DFT results

| Crystal | Space group | Case | Functional | Result | lab value |
|---|---|---|---|---|---|
| ordered ZrS1.5Se0.5 | - | two-dimensional crystal | DFT (r2SCAN) | electron affinity 5.3 eV | - |
| alpha-PbO2-type titania | - | - | DFT (PBEsol) | hole mass (harmonic mean over directions) 1.466 m_e | TiO2 (anatase, I41/amd): hole mass 0.8 m_e (298 K) |
| MnRuCo2Pb2 | P-3m1, trigonal | +0.75% uniaxial deformation along [1-100] | DFT (r2SCAN) | net moment 1.0 μB per atom | - |
| Ga3AlP4 | P3m1 | - | DFT (r2SCAN) | volume 20 Å³ per atom | - |